Calculated properties

HSE06-D3(BJ)//r²SCAN+rVV10 predicts that the etch step ClF3(g) → ClF2 (on 1 Al and 1 O) + F (on 1 Al) (ClF3 breaking its Cl-F bond) on amorphous Al$_2$O$_3$ (bare surface) (A$_{cell}$ = 1.11 nm²) (remark: not checked against measurements; one patch of a glass that a learned potential made) has an adsorption energy before reaction (negative if bound) of -0.93 eV.
r²SCAN+rVV10 predicts that the etch step *GaF2 + HCl(g) → *GaF2-Cl + H (on 1 O) (HCl splitting its H-Cl bond) on fluorinated β-Ga$_2$O$_3$(010) slab with a terminal F density of 2.9 nm⁻² and a bridging F density of 8.7 nm⁻² (at a site with one Ga that starts bonded to F at 1.75, F at 1.99, O at 1.87, O at 1.87 and O at 2.05 Å, 1.37 nm² cell) (remark: the surface is metastable, as it has a lower form; charges from the smooth valence density) has a total Bader charge of the atoms that came from the gas (at the transition state) of 0.02 e and a total Bader charge of the atoms that came from the gas (with the products adsorbed) of 0.10 e.
transition-state theory on HSE06-D3(BJ) on r²SCAN+rVV10 geometries predicts that one B atom on free-standing single-layer 1H-WSe$_2$ with an opposite-face Se divacancy of minimal separation (remark: not checked against measurements; bonds of the sheet break open; only between two bound sites, not for getting free; leaving the opening costs more; rough, by a factor of ten or more; no tunnelling) has a log10 of the rate of crossing the barrier through the sheet in s⁻¹ (from where it lands, 25 °C) of 4.6 and a log10 of the rate of crossing the barrier through the sheet in s⁻¹ (from where it lands, 400 °C) of 9.3.
r²SCAN + Landauer transport gives Zn solute at the Σ13(431)[-111] symmetric tilt grain boundary of fcc Cu (solute in place of Cu, solute density per area 3.07 nm⁻²) (remark: this method missed its lab check on pure metals' clean boundaries; may not be converged) a specific resistance added to the clean boundary's of -0.012 fΩ m², a specific resistance of 0.129 fΩ m², a mean electron reflection probability of 13.0 % and a Landauer conductance per area of 1.006 ×10¹⁵ S/m².